{"compound": "cubic Ga27As26Se", "space_group": "F-43m", "method": "r²SCAN", "compression modulus [GPa]": 67}
{"compound": "cubic YCu26", "space_group": "Fm-3m", "method": "GGA-PBEsol", "compression modulus [GPa]": 153}